DFT results

With HSE06 hybrid DFT, we obtain for zinc metasilicate ilmenite a theoretical energy gap of 5.9 eV.